Calculated properties

When Li2HPO4 (Pnma) is calculated with r2SCAN, of the electrons alone, at long wavelengths, the refractive index is 1.525 and the refractive index anisotropy (Δn) is 0.051.
We ran r2SCAN on orthorhombic Nd3TaO7 (Cmc21, orthorhombic) and found that its E_form is -3.59 eV per atom.
We ran HSE06 on trigonal CsNaZrI6 (P312, trigonal) and found that its calculated E_g is 3.03 eV.
We ran r2SCAN+D4 on TaNbO5 (P-1) and found that its minimum optical vibrational frequency is 92 cm^-1, its maximum phonon frequency ω_max at Γ (with NAC) is 981 cm^-1, its summed width of the hyperbolic frequency windows is 756 cm^-1 and its ω_min of the polar optical modes is 176 cm^-1.
We ran HSE06 on LiCuO2 (C2/m) and found that its calculated minimum direct band gap is 2.81 eV.
We ran r2SCAN on rhombohedral LiNbMoO6 (R3, rhombohedral) and found that its volume is 11.7 Å3/atom.
When trigonal LiCrSn2Se6 (P-31m, trigonal) is calculated with r2SCANh, the electronic band gap (r2SCANh hybrid meta-GGA) is 1.54 eV and the E_g,dir − E_g (r2SCANh) is 0.11 eV.
When tetragonal Pt4ZnAlSi (P4/mmm, tetragonal) is calculated with r2SCAN, the room-temperature resistivity is 4.4 μΩ-cm.
When DyBiO3 (R3c) is calculated with r2SCAN (remark: 4f levels left out), the calculated E_g is 3.56 eV.
When orthorhombic Ta2Be2Si (Cmcm, orthorhombic) is calculated with r2SCAN+rVV10, the E_form is -0.43 eV per atom.
When orthorhombic MoO2Cl2·H2O (Pmn21, orthorhombic) is calculated with r2SCAN+rVV10, the E_form is -1.45 eV per atom. As measured, MoO2Cl2(H2O) (phase not stated) has a formation enthalpy of -245.4 kcal/mol (298 K).
When Li2Rh2Se3S (P3m1) is calculated with r2SCANh, the volume is 17.4 Å3/atom.
We ran r2SCAN on monoclinic Li2Ge2Te3 (Cm, monoclinic) and found that its calculated E_g is 1.21 eV.
We ran r2SCAN on BaCu2O2 (Fmmm) and found that its E_form is -1.38 eV per atom.
We ran r2SCAN on orthorhombic CsGaSBr2 (Pca21, orthorhombic) and found that its E_form is -1.38 eV per atom.
When rhombohedral Li2HF (R-3m, rhombohedral) is calculated with r2SCAN, the density is 1.75 g/cm3, the ΔE vs. competing phases is 16 meV atom⁻¹ and the atomization energy per atom is 3.40 eV per atom.